Simulation summary

Formula, Symmetry, System, Method, Remark, Result
YRhGe (110) surface, Pnma, 3.6 Å thick film, GGA-PBEsol, -, workfunction 3.17 eV
Na2LiTaS4, P-42m, "Zr atom occupying a Ta lattice site, 1/4 substitution", AM05, -, theoretical widest gap in the density of states around EF 3.119 eV; theoretical energy gap between occupied and unoccupied states 0.000 eV
CoPtNiSi3, R3m, "neutral Pt-on-Ni antisite, 24-atom cell, from the pure elements", HSE, doubtful: it includes the strain energy of another functional's geometry, E_f -0.27 eV
Hf2CN (100) surface, P4/nmm, 9.7 Å thick film, GGA-PBEsol, -, γ_surf 3.57 J/m^2
NbIr4Al5 (110) surface, P4/mmm, 8.4 Å thick film, optB88-vdW, -, theoretical energy band gap 0.00 eV
Tl4ZrTe4 (110) surface, C2/m, 12.1 Å thick film, r2SCAN+rVV10, -, IP 4.71 eV
VCdI4, C2/m, "2D sheet, 2 monolayers", r2SCAN+D3(BJ), -, IP 5.39 eV
TaTi3Cu3, P6mm, -, r²SCAN, -, formation energy per atom -0.04 eV atom⁻¹
Hf6PtP2, P-62m, -, GGA-PBEsol, -, single-crystal elastic constant C33 224.3 GPa; single-crystal elastic constant C44 104.0 GPa; Poisson's ratio from the Hill-averaged bulk and shear moduli 0.282; aggregate compressional wave velocity VP 4.471 km/s; transverse sound velocity vt of the polycrystalline aggregate 2.461 km/s; elastic Debye temperature θD 309.8 K
Y5GeTe4 (001) surface, I4/m, 6.0 Å thick film, LDA, doubtful: it includes the strain energy of another functional's geometry, γ_surf 0.65 J/m^2
ZnBi2MnO6, R3, "neutral O vacancy defect (3-fold site), relative to the pure elements, supercell of 30 atoms", r²SCAN, -, E_f 3.63 eV
Hf3S2Te4, P3m1, "I atom occupying a Te lattice site (site 1 of 4), 1/16 substitution", r2SCAN+D3(BJ), -, substitution energy E_sub -0.28 eV
La5PtZn4, P4/mmm, -, HSE03, -, density of states within about 0.2 eV of the Fermi energy 0.807 states/eV per atom
ScAl2Si2, P-3m1, "(11-20) surface, 10.3 Å film", LDA, doubtful: it includes the strain energy of another functional's geometry, γ_surf 1.26 J/m^2
BaCa2Au2 (100) surface, I4/mmm, 4.8 Å thick film, r²SCAN, doubtful, density of states within about 0.2 eV of the Fermi energy 0.862 states/eV per atom
Pt6Al8Si, R-3, -, LDA, doubtful: it includes the strain energy of another functional's geometry, formation energy per atom -0.96 eV atom⁻¹
Ca3Bi2Sb, P-31m, "neutral Ca-on-Sb antisite defect, relative to the pure elements, supercell of 36 atoms", GGA-PBEsol, doubtful, E_f 0.81 eV
TiW, R3, "Nb atom occupying a Ti lattice site (12-fold site), 1/16 substitution", HISS, -, density of states within about 0.4 eV of the Fermi energy 0.512 states/eV per atom
Zr5CoPb3, P6_3/mcm, "Cu atom occupying a Co lattice site, 1/4 substitution", r²SCAN, -, cell length a 8.763 Å; cell length c 5.915 Å; average distance from the dopant site to its 6 nearest neighbors 2.686 Å; relative change in volume per atom 0.378 %
Nb2NiGe2, C2/m, -, PET-OMat-S (machine-learned potential), -, formation energy per atom -0.41 eV atom⁻¹
ordered BeSi0.75Ge0.25P0.5Sb0.5As, P1, -, GGA-PBEsol, -, formation energy per atom -0.11 eV atom⁻¹
ordered Cd0.75Hg0.25S0.5Te0.5 (11-20) surface, P3m1, 4.4 Å thick film, PET-MAD-S 1.6+D3(BJ) (machine-learned potential), -, γ_surf 0.31 J/m^2
ThZrTiO6 (010) surface, Cm, 5.8 Å thick film, r²SCAN, -, EA 2.60 eV
MnPdO4, C2/m, "neutral O vacancy defect (next to 1 Mn and 2 Pd), supercell size: 36 atoms", LDA+U, not the ground state, total spin magnetic moment of the cell 18 Bohr magnetons; largest local spin magnetic moment μ_spin 3.249 Bohr magnetons